Computed values

amorphous In-Ga-Zn oxide (In:Ga:Zn = 1:4:1), Ga atom (bonded to 5 O; 3.95 Å from the defect) at interstitial H (charge +1; as a hydroxyl; nearest metals Zn at 2.4 Å, Ga at 2.5 Å, Ga at 2.5 Å, In at 2.7 Å and In at 2.8 Å) by DFT (r2SCAN) (remark: such values missed their lab check; a learned potential made the glass) -> ⁷¹Ga quadrupolar coupling constant C_Q 22.7 MHz, quadrupolar asymmetry 0.35
amorphous GaZnO_x (Ga/Zn = 2/1), Ga atom (bonded to 4 O; 2.96 Å from the defect) at interstitial H (charge -1; as a hydroxyl; nearest metals Ga at 2.4 Å, Zn at 2.7 Å, Ga at 2.8 Å, Ga at 3.0 Å and Ga at 3.0 Å) by DFT (r2SCAN) (remark: such values missed their lab check; a learned potential made the glass; metals trap two of the electrons) -> ⁷¹Ga quadrupolar coupling constant C_Q 11.0 MHz, quadrupolar asymmetry 0.88